DFT results

Task: estimate the HSE06 result for an O vacancy near the interface of amorphous La2O3 on amorphous HfO2 (0.5 Å into the amorphous La2O3 from interface 1, at a site bonded to 1 Hf + 3 La) (remark: one site in one model; a lower structure may be missing; this method missed its lab check; includes rebonding).
Answer: Franck–Condon (vertical) transition level from charge +2 to +1, above E_v of a-La2O3 4.62 eV, reorganisation energy released in charge state +1 after vertical charge transition from +2 1.28 eV, Franck–Condon (vertical) transition level from charge +1 to +2, above E_v of a-La2O3 2.02 eV, reorganisation energy released in charge state +2 after vertical charge transition from +1 1.32 eV and configuration-coordinate difference ΔQ between the +2 and +1 charge states 7.1 amu^½ Å